Simulation summary

Y2Pt3Zn (space group P63/mmc) by r2SCAN meta-GGA => net magnetization 0.00 μB per atom
TbAuIn (space group P63mc) by r2SCAN meta-GGA (remark: 4f moments left out) => net magnetization 0.00 μB per atom